Calculated properties

Task: estimate the vdW-DF-cx result for an atomically thin sheet of monoclinic Pb5S2I6 (C2/m) (2-layer-thick film).
Answer: orientationally averaged effective hole mass (harmonic average) 0.887 m_e

Q: What does rev-vdW-DF2 give for an atomically thin sheet of monoclinic InRhBr6 (C2) (2-layer-thick film) (remark: doubtful)?
A: The orientationally averaged effective hole mass (harmonic average) is 2.769 m_e.

Task: estimate the DFT (PBEsol) result for tetragonal ScTiCu4Al2 (P4/mmm).
Answer: density of states within about 0.4 eV of the Fermi energy 0.324 states/eV per atom

Task: estimate the PET-MAD-S 1.6+D3(BJ) (machine-learned potential) result for InGa3BP5 (R3m).
Answer: G_VRH 49.96 GPa, Young's modulus (Voigt–Reuss–Hill average) 126.2 GPa, elastic stiffness c11 154.2 GPa, elastic stiffness c12 54.78 GPa, elastic stiffness c13 45.30 GPa and elastic stiffness c33 202.4 GPa

Task: estimate the MACE-MPA-0 (machine-learned potential) result for Se substituting for Br (2-fold site) in KBr3 (R-3m) (1 in 24).
Answer: substitution energy 1.0 eV

Task: estimate the DFT (PBEsol) result for tetragonal CsRbOsO4 (I-4) (remark: without LO-TO splitting).
Answer: ω_max(Γ) 882 1/cm

Q: What does r2SCAN meta-GGA give for the tetragonal Pt4Ag5 (110) surface (I4/mmm) (12.0 Å slab)?
A: The work function Φ is 5.3 eV.

Q: What does DFT (PBEsol) give for the orthorhombic CuGeNO (010) surface (Pmc21) (13.5 Å slab)?
A: The surface energy σ is 1.4 J/m².